We ran r²SCAN on Mg2Ge3O8 (No. 166) and found that its formation energy is -2.09 eV per atom.

When ZrSe3 (No. 11) is calculated with r²SCAN+D4, the density is 5.59 g/cm³ and the energy above competing phases is -58 meV/atom.

We ran a fit to the RPA's screening (on r²SCAN's bands) on CuGa3As2Te2 (No. 115) and found that its inverse range of the screening is 1.18 Å⁻¹.

We ran r²SCAN on Ra3Ga2O6 (No. 139) and found that its magnetic moment is 0.00 μB per atom.

We ran DD-r²SCANH with spin-orbit coupling on Rb2LiAlH6 (No. 164) and found that its excess of the least direct gap over the band gap by DD-r2SCANH is 0.16 eV.

When Cu2Zn (No. 164) is calculated with r²SCAN, the formation energy is -0.04 eV per atom.

When a neutral Y vacancy in YScIr3Al (R3m) is calculated with r²SCAN, the change of the net moment by a vacancy is 0.00 μB.

We ran r²SCAN on Hf3Ru3GeAs2 (No. 189) and found that its formation energy is -0.86 eV per atom.

We ran r²SCAN+rVV10 on ordered CdTe0.25S0.75 (No. 121) and found that its volume is 27.2 Å³ per atom.

We ran r²SCAN+rVV10 on Th5OsPt4 (No. 87) and found that its volume is 25.3 Å³ per atom.

We ran r²SCAN+rVV10 on InGaAsP (No. 25) and found that its volume is 23.9 Å³ per atom.

When Th31Hf (No. 221) is calculated with r²SCAN, the density is 12.00 g/cm³, the energy above competing phases is 20 meV/atom, the cohesive energy is 5.92 eV/atom and the states at Fermi level is 1.18 per eV per atom.

When Cd2Nb2O7 (No. 227) is calculated with r²SCAN, the electronic permittivity by r2SCAN is 5.83.

We ran r²SCAN+rVV10 on the (11-1) surface plane of ordered Hg0.5Cd0.5O (No. 12) and found that its semilocal electron affinity is 4.34 eV and its semilocal ionisation energy is 5.38 eV.

We ran the study of adsorption in HSE06+D4 (starting from r²SCAN's structures) on the (010) surface plane of Ag2CdSiSeS3 (No. 31) (slab: large) and found that its adsorption energy of H by HSE06+D4 is 1.55 eV.

We ran r²SCAN+rVV10 on the (100) surface of NaRh4As12 (Im-3) and found that its surface energy is 1.08 J/m².

When the (110) surface plane of ordered Mg0.75Hg0.25Te (No. 215) is calculated with r²SCAN+rVV10, the semilocal electron affinity is 4.32 eV and the semilocal ionisation energy is 5.88 eV.

We ran r²SCAN on La3PBr3 (No. 214) and found that its density is 5.17 g/cm³, its energy above competing phases is -22 meV/atom, its cohesive energy is 4.73 eV/atom and its states at Fermi level is 0.49 per eV per atom.

When Pd8ZnSb2 (No. 167) (slab: large) is calculated with RPBE, the adsorption energy of H by RPBE is -0.41 eV and the adsorption energy of H less that of S by RPBE is 0.93 eV.

We ran r²SCAN on Nd4Ni7In8 (No. 65) and found that its volume is 19.9 Å³ per atom.

When the (100) surface plane of Ca3V2O7 (No. 36) is calculated with HSE06, as a correction to r²SCAN, the electron affinity by HSE06 is 1.78 eV and the ionisation energy by HSE06 is 3.97 eV.

We ran GGA-PBEsol on Ti3Co20B6 (No. 225) and found that its density is 8.30 g/cm³, its energy above competing phases is -10 meV/atom and its states at Fermi level is 0.88 per eV per atom.

When Mg2Rh3Sn (Cmmm) is calculated with r²SCAN, the calculated band gap is 0.00 eV.

We ran r²SCAN on orthorhombic PdS2 and found that its calculated least direct gap is 1.20 eV.

When ordered BeSe0.5S0.5 (No. 115) is calculated with r²SCAN+rVV10, the magnetic moment is 0.00 μB per atom.

We ran r²SCAN+rVV10 on ZrCd7Sb16 (No. 5) and found that its volume is 30.8 Å³ per atom.

When the (10-10) surface of TiNi3-type ThPd3 (P63/mmc) is calculated with r²SCAN, the surface energy is 1.46 J/m².

We ran a calculation of effective masses (r²SCAN on HSE06's structure, without spin-orbit coupling) on Ag16Ge7SiO24 (No. 1) and found that its electron mass in the lightest direction is 0.35 mₑ, its electron mass in the heaviest direction is 0.65 mₑ, its density-of-states mass of the electrons is 0.48 mₑ, its electrons' distance to the next band at their edge is 2.16 eV, its electrons' least distance to the next band, among the states near their edge is 1.75 eV and its distance from the electrons' edge to the other spin's is 0.00 eV.

We ran r²SCAN on Cu5Ag3 (P4/mmm) and found that its bulk modulus is 131 GPa.

When the (103) surface plane of Tl24PbHg7Br40 (No. 119) is calculated with r²SCAN (remark: perhaps lowered by a distortion), the surface energy is 0.12 J/m².

We ran r²SCAN on HfCrB4 (No. 55) and found that its shear modulus is 219 GPa and its Young's modulus is 512 GPa.

When marcasite-type RuP2 (No. 58) is calculated with DD-RSH-CAM with spin-orbit coupling, the calculated band gap is 0.83 eV. When RuP2 (Pnnm) is measured, the optical gap is 0.8 eV (300 K, direct).